Calculated properties

Task: estimate the RPBE-D3//r2SCAN+rVV10 result for Hf(OEt)4 adsorbed on dried amorphous SiO2, with strained, exposed Si and 1.4 free OH per nm² (molecularly adsorbed at 0.34 per nm²) (remark: the same calculation in r2SCAN+rVV10 missed its lab check; one small patch, and a learned potential made the glass; counts from the monomer, though the vapour can be largely dimers; the surface is metastable, as it has a lower form; at best metastable, as a reacted form is lower in r2SCAN+rVV10).
Answer: adsorption energy (negative if bound) -2.75 eV